crystal & space group & case & theory & remark & result \\
\hline
ordered zinc-blende GaInAs₂ & - & interstitial tungsten diffusion, q = +2, unpaired electrons: 2 & HSE06 & The search reached its limit of time before it had tried every likely hop, so a lower path is likelier than usual; If the spin changes on the way, to 4 unpaired electrons, the barrier in HSE06 could be as low as 0.90 eV & barrier height for (0 0 1) in-plane migration 1.05 eV \\
ZnS₂O₆Cl₂ & P3̄ & - & r2SCAN+rVV10 & - & E_hull 0.0 meV/atom; cohesive energy per atom 3.80 eV atom⁻¹; mass density 2.49 g/cm³ \\
GaFeMn & Pnma & (101) slab, Ga-terminated, with Mn beneath & r2SCAN & - & sphere-integrated magnetisation of the outermost manganese atoms 3.81 Bohr magnetons; sphere-integrated magnetisation of the outermost iron atoms 2.91 Bohr magnetons \\
AuInS & P21/c & In on S's site, in the growth that favours it most & r2SCAN with HSE06 band edges & further charges may be stable & defect formation energy at the valence band maximum (q = -3) 6.69 eV \\